Task: estimate the r²SCAN+rVV10 result for HfCl4 adsorbed on a full inhibitor layer of trichloro(propyl)silane (bound by Si(nPr)Cl3 → SiC3H7Cl* + 2 Cl*; 1.3 per nm²), less one molecule per cell, on bare Ru(0001) surface (cell footprint 1.57 nm²).
Answer: shortest distance from the molecule's Cl to the surface's Ru 2.47 Å, shortest distance from the molecule's Hf to the surface's Ru 2.52 Å, elevation of the precursor's Hf above the highest non-hydrogen atom of the undisturbed layer -1.2 Å and Q_Bader(adsorbate) -0.35 e